DFT results

Task: estimate the r2SCAN with HSE06 band edges result for crystalline TiC deposited on HfO₂ (remark: a learned potential made the glass; doubtful).
Answer: hole barrier 3.299 eV

Task: estimate the r2SCAN with HSE06 band edges result for GaY deposited on HfO₂ (remark: a learned potential made the glass; doubtful).
Answer: hole barrier 4.526 eV

Task: estimate the r2SCAN with HSE06 band edges result for largely disordered Al₃Lu deposited on HfO₂, interfacial oxygen 4.5 nm⁻² (remark: a learned potential made the glass; doubtful).
Answer: hole barrier 4.543 eV

Task: estimate the r2SCAN with HSE06 band edges result for crystalline Al₃Re deposited on HfO₂, interfacial oxygen 4.5 nm⁻² (remark: a learned potential made the glass; doubtful).
Answer: hole barrier 4.296 eV

Task: estimate the r2SCAN with HSE06 band edges result for crystalline Mo₃HfC₄ deposited on Al₂O₃, interfacial oxygen 4.5 nm⁻² (remark: a learned potential made the glass; doubtful).
Answer: hole barrier 4.012 eV

Task: estimate the r2SCAN with HSE06 band edges result for crystalline ScTaC₂ deposited on Al₂O₃, interfacial oxygen 2 nm⁻² (remark: a learned potential made the glass; doubtful).
Answer: hole barrier 4.408 eV

Q: What does r2SCAN with HSE06 band edges give for largely disordered Ba₃Cu deposited on ZrO₂ (remark: a learned potential made the glass; doubtful)?
A: The hole barrier is 4.405 eV.

Q: What does r2SCAN with hybrid band edges give for the GaN/Si₀.₇Sr₀.₃O₁.₂₄N₀.₃₁ interface (remark: a learned potential made the glass)?
A: The hole barrier is 0.627 eV.

When the interface of Si with Si3N4 (amorphous) is measured, the valence band offset is 1.7 eV (in size, film, both layers hydrogenated amorphous, approximate, XPS).
Task: estimate the r2SCAN with dielectric-dependent hybrid r2SCAN band edges result for the Si(111)/Si₃N₄ interface (remark: this method missed its lab check).
Answer: hole barrier 2.17 eV and photoemission threshold 2.64 eV

Q: What does r2SCAN with hybrid band edges give for the 4H-SiC/Ga₀.₉La₀.₁O₁.₂₉N₀.₁₄ interface (remark: a learned potential made the glass)?
A: The hole barrier is 2.155 eV.

Task: estimate the r2SCAN with HSE06 band edges result for crystalline HfC deposited on HfSiO₄, interfacial oxygen 7 nm⁻² (remark: a learned potential made the glass; doubtful).
Answer: hole barrier 4.604 eV

Q: What does r2SCAN with hybrid band edges give for the 4H-SiC/Ta₀.₇Al₀.₃O₂.₂ interface (remark: a learned potential made the glass)?
A: The hole barrier is 2.635 eV.

Q: What does r2SCAN with HSE06 band edges give for crystalline CuW deposited on HfSiO₄, interfacial oxygen 7 nm⁻² (remark: a learned potential made the glass; doubtful)?
A: The hole barrier is 3.498 eV.

Task: estimate the r2SCAN with hybrid band edges result for the GaN/Ba₀.₈Ga₀.₂O₀.₉₄N₀.₁ interface (remark: a learned potential made the glass).
Answer: hole barrier -0.456 eV

Task: estimate the r2SCAN with HSE06 band edges result for crystalline VW deposited on Al₂O₃, interfacial oxygen 4.5 nm⁻² (remark: a learned potential made the glass; doubtful).
Answer: hole barrier 3.964 eV

Q: What does r2SCAN with HSE06 band edges give for V₃Ta deposited on HfO₂ (remark: a learned potential made the glass; doubtful)?
A: The hole barrier is 4.129 eV.